Simulation summary

- pristine Mo(110) compared to a-SiO2 with a surface OH density of 4.1 per nm², initial uptake of bis(cyclopentadienyl)dihydridomolybdenum after the inhibitor aniline (100 Pa; a full layer wherever it stays), precursor pressure at the surface 10 Pa: transition-state theory on rev-vdW-DF2//r²SCAN+rVV10 (no better than guessing on published processes) (remark: this method missed its lab check on sticking probabilities; first steps on ideal surfaces, not a film's selectivity; one patch of a glass that a learned potential made; the slab has a lower form; this approach missed its lab check on selectivity; uptake on Mo(110) is rough; uptake on SiO2 may be too high) log10 of the ratio of the uptake rate on Mo(110) to that on SiO2 at 350 °C -10.7